DFT results

4H-silicon carbide, H interstitial neighboring a substitutional Ga impurity at the Si site, 4H polytype, charge -1, spin 1/2, on the quasi-cubic site of Si, about Cs symmetry, nucleus: Si with 4 C at 1.87 to 1.91 Å and 1 H at 1.95 Å, 1.95 Å from the atom with the most spin, mean of 2 alike | HSE06 (remark: this charge is never the stable one; the isotropic part lacks core polarization) | principal ²⁹Si hyperfine value (smallest in size) -28.6 MHz | principal ²⁹Si hyperfine value (middle in size) -30.2 MHz | principal ²⁹Si hyperfine value (largest in size) -30.6 MHz